Computed values

[TM] Co3MoNi2Pt2 [No. 115], at p = 4 GPa: net spin moment = 0.6 μB/atom
[DFT (PBEsol)] CuMnNaSe2 [No. 8], -1.6% biaxial strain parallel to (001): net spin moment = 0.0 μB/atom